Simulation summary

Within PBEsol+SOC, NiVO₄ in C2/c is found to have a largest spin moment on one atom of 0.720 μB and a largest orbital moment on one atom, in size of 0.071 μB.

A (001)-oriented slab of TaMoB (about 8 Å thick (on the ordered crystal's own axes), with Re for the outermost Mo) was studied in hybrid DFT (HSE06), where its work function equals 3.92 eV.

Nb₂MoWSe₈ in Pm was studied in GFN1-xTB (tight binding) (remark: doubtful: it relaxed to a cell whose proportions differ from the given one's by over 8%), where its density of states within about 0.4 eV of the Fermi level equals 0.581 states/eV per atom and its energy of mixing from NbMoSe4 and NbWSe4 in the R3m structure equals -1.027 meV/atom.

The (11-20) surface of NaAcPo2 in R-3m (12.0 Å film) was studied in hybrid DFT (HSE06), where its surface energy equals 0.52 J/m2.

Within hybrid DFT (HSE06), the point defect V_Se⁰ (next to 4 In) in SnGeIn₄Se₈ in R3m (28-atom cell, from the pure elements) (remark: doubtful: it includes the strain energy of another functional's geometry) is found to have a formation energy of 1.39 eV.

Ba₃NF₃ in P2₁/m was studied in DFT (r2SCAN), where its calculated widest gap near the Fermi level equals 1.552 eV and its calculated gap between filled and empty levels equals 1.552 eV.

Within DFT (PBEsol), the point defect V_N⁰ (next to 1 Ga, 1 Sc and 2 Y) in YSc₂GaN₄ in Pm (32-atom cell, from the pure elements) is found to have a formation energy of 3.29 eV.

Within DFT (r2SCAN), In substituting for Si in W4C3Si in P63/mmc (16.7% In) is found to have a lattice constant a of 3.130 Å, a lattice constant c of 22.35 Å, a mean distance from the doped site to its 6 nearest neighbours of 2.866 Å and a change in volume per atom of 2.314 %.

Within DFT (r2SCAN), BeCd₃S₄ (100) in I-42m (14.0 Å film) is found to have a calculated smallest direct gap of 1.076 eV.

BaBiSbO₄ in C2/m was studied in MACE-MPA-0+D3(BJ) (machine-learned potential), where its shear modulus (Hill average) equals 12.42 GPa, its Young's modulus (Hill average) equals 31.99 GPa, its highest zone-centre vibration of the computed cell equals 680.5 cm⁻¹, its energy of mixing from BaBi2O4 and BaSb2O4 in the C2/m structure equals -7.833 meV/atom and its Poisson's ratio (Hill average) equals 0.288.

Within DFT (PBEsol), a neutral Hf interstitial in HfNbNiSi2 in C2/m (30-atom cell, from the pure elements) is found to have a formation energy of 4.85 eV.

Within DFT (PBEsol), HfNi₂Cu₃ in P6/mmm is found to have a volume of 12.8 Å³/atom.